Simulation summary

DFT-LDA run on intermetallic Ir8Co (space group I4/mmm), (110) facet, 11.4-Å-thick slab finished: work function φ = 5.9 eV
GGA-PBEsol run on SrFeN2 (strontium iron nitride), thin film exposing the (110) face, thickness ≈ 9 Å, indices referred to the ordered cell, As substituted for the outermost N finished: work function φ = 3.2 eV